First-principles data

GaAlTeSe (P3m1), neutral Se vacancy defect (site 1 of 4), pure-element reservoirs, 48-atom supercell | r2SCAN+D3(BJ)-ATM | energy of formation 3.57 eV
CuHg$_{2}$GaTe$_{4}$ (I-4), neutral native Cu interstitial, pure-element reservoirs, 32-atom supercell | SevenNet-l3i5 (machine-learned potential) | energy of formation 0.69 eV
RhPd$_{2}$In$_{4}$ (I4/mmm), neutral Rh on the In site, pure-element reservoirs, 28-atom supercell | vdW-DF-C09 (remark: doubtful: it includes the strain energy of another functional's geometry) | energy of formation 0.72 eV
Y$_{4}$N$_{2}$S$_{2}$Se (C2/m), neutral Se on the S site, pure-element reservoirs, 27-atom supercell | DFT (LDA) (remark: doubtful: it includes the strain energy of another functional's geometry) | energy of formation 0.42 eV
Nb$_{2}$Ru (P-3m1), neutral Nb vacancy defect (next to 2 Nb and 6 Ru), 54-atom simulation cell, Ru-rich chemical potentials | DFT-PBEsol | energy of formation 2.59 eV
InCrGaF$_{6}$ (C2), neutral native F interstitial, pure-element reservoirs, 27-atom supercell | DFT-r2SCAN | energy of formation -3.78 eV
MgMnVP$_{2}$O$_{8}$F$_{2}$ (P-1), neutral native vanadium interstitial, pure-element reservoirs, 30-atom supercell | DFT-HSE06 (remark: doubtful: it includes the strain energy of another functional's geometry) | energy of formation -4.93 eV
Pt$_{6}$PdSn (P4/mmm), neutral Sn on the Pt site (next to 4 Pd and 8 Pt), pure-element reservoirs, 32-atom supercell | DFT-HSE06 (remark: doubtful: it includes the strain energy of another functional's geometry) | energy of formation -1.86 eV
RbPt$_{2}$Se$_{3}$ (R-3m), neutral Pt vacancy defect (4-fold site), pure-element reservoirs, 24-atom supercell | DFT (LDA) (remark: doubtful: it includes the strain energy of another functional's geometry) | energy of formation 1.82 eV
InGa3Al2As6 (P1), neutral As vacancy (site 6 of 6), 24-atom cell, from the pure elements | DFT-HSE06 (remark: doubtful: it includes the strain energy of another functional's geometry) | energy of formation 3.97 eV
PtNi5Al6 (Pmmm), neutral O interstitial, 24-atom cell, from the pure elements | r2SCAN+rVV10 | energy of formation -1.38 eV
Cr$_{2}$TiZr$_{2}$N$_{5}$ (R3m), neutral Zr vacancy defect (site 1 of 2), pure-element reservoirs, 40-atom supercell | DFT-PBEsol (remark: not the ground state) | energy of formation 3.54 eV